Simulation summary

When monoclinic K$_2$Hf$_9$N$_{12}$ (space group C2/m) is calculated with r2SCAN, the V/N is 14.0 Å3/atom.
When orthorhombic ordered Ga$_{0.5}$Al$_{0.5}$N (space group Pna2$_1$) is calculated with r2SCAN, the V/N is 10.9 Å3/atom.
When cubic NaBiTe$_2$ (space group Fd$\bar{3}$m) is calculated with r2SCAN+rVV10, the V/N is 32.1 Å3/atom.
We ran r2SCAN+rVV10 on trigonal PtSeS (space group P3m1) and found that its V/N is 19.8 Å3/atom.